Li4Ta3Mo4Re3N16 in Amm2 | DFT (r2SCAN) | shear modulus: 181 GPa | Young's modulus: 440 GPa
Ba4PoO6 in R-3c | DFT (r2SCAN) | energy above competing phases: 8 meV/atom
(As4S5)(S8)3 in P1 | r2SCAN+rVV10 | density: 2.23 g/cm³ | energy above competing phases: 34 meV/atom | cohesive energy: 3.09 eV/atom
La2PdGa in Amm2 | DFT (r2SCAN) | shear modulus: 7 GPa | Young's modulus: 21 GPa
RuO2 in P42/mnm | DFT (r2SCAN) | largest atomic moment: 0.76 μB
Ga(OH)2F in P21/c, (001) surface | band alignment (HSE06, as a correction to r2SCAN+rVV10) | limiting barrier from InP by HSE06: 2.17 eV | barrier for holes from InP by HSE06 at the most stable face: 2.55 eV | barrier for electrons from InP by HSE06 at the most stable face: 2.17 eV
NaGaF4 in Pnma, non-spin-polarized | DFT (r2SCAN) | density: 3.78 g/cm³ | cohesive energy: 4.18 eV/atom
PbS in P-1 | r2SCAN+rVV10 | calculated band gap: 1.3 eV [experimental value: PbS (rock salt): band gap = 0.4 eV (end member of PbS-SrS alloy series)]
lead pyroarsenate in C2/m | DFT (r2SCAN) | density: 6.18 g/cm³ | energy above competing phases: 41 meV/atom | cohesive energy: 4.23 eV/atom [experimental value: Pb2As2O7 (phase not stated): density = 6.85 g/cm³ (given as specific gravity)]
Rb(HNO3)3(NO3) in R3 | r2SCAN+rVV10 | bulk modulus: 9 GPa
VIr3 in Pm-3m | DFT (r2SCAN) | formation energy: -0.5 eV per atom
Co6GaAlB6 in Cmcm | DFT (r2SCAN) | shear modulus: 107 GPa | Young's modulus: 276 GPa
KAsTe in R-3m | hybrid DFT (HSE06) | calculated least direct gap: 1.54 eV | calculated band gap with spin-orbit coupling: 1.47 eV
Mg2ZnBeTe4 in Pc | r2SCAN+rVV10 | volume: 29 Å³ per atom
tetragonal yttrium oxide fluoride in P4/nmm, neutral Vac_O defect | DFT (r2SCAN) | change of the net moment by a vacancy: 0.00 μB
Au2SiS3 in P-1 | DFT (r2SCAN) | formation energy: -0.4 eV per atom
SmCoGe2 in Immm, (103) surface, non-spin-polarized | DFT (r2SCAN) | work function: 3.9 eV
CsTi5O8 in Pm | DFT (r2SCAN) | volume: 13 Å³ per atom
Ag2CuTaS4 in P-42m | DFT (r2SCAN) | volume: 25 Å³ per atom
KY2CuSe4 in Cmcm, (131) surface | r2SCAN+rVV10 | surface energy: 0.7 J/m²
ordered ZnTe0.125Se0.5S0.375 in P3m1 | DFT (r2SCAN) | formation energy: -0.8 eV per atom
Sr3BN3 in P4/mmm | hybrid DFT (HSE06) | calculated least direct gap: 1.35 eV | calculated band gap with spin-orbit coupling: 1.31 eV
Y5GaTe4 in I4/m | r2SCAN+rVV10 | net magnetic moment: 0.0 μB per atom
Cs2Th2As3 in R-3m | rev-vdW-DF2 | depth of a free layer's highest filled level below the vacuum's: 2.32 eV | step in the vacuum level across a free layer: 0.00 eV | calculated excess of a free layer's band gap over the crystal's: 0.00 eV | net moment of a free layer: 0 μB per nm² | exfoliation energy: 14.4 meV/Å²
CaZrTeO6 in P312 | DFT (r2SCAN) | formation energy: -2.5 eV per atom
Ti6Sn2O in P-3m1, (20-21) surface | DFT (r2SCAN) | work function: 3.9 eV
VFe3B4 in Pmm2, (001) surface | DFT (r2SCAN) | surface energy: 2.6 J/m²
Sr5SnSb2 in Cmcm | HSEsol | calculated band gap: 0.0 eV
copper(II) tantalate in P21/c | hybrid DFT (HSE06) | volume: 11 Å³ per atom
MgAl2SiN4 in Pmn21, interstitial H | DFT (r2SCAN) | change of the cell's net moment with one H atom added: 1 μB
ordered Li2Hg0.5Cd1.5S3 in P42cm | r2SCAN+rVV10 | net magnetic moment: 0.0 μB per atom
SnSi9 in P21, (100) surface | DFT (r2SCAN) | surface energy: 1.3 J/m²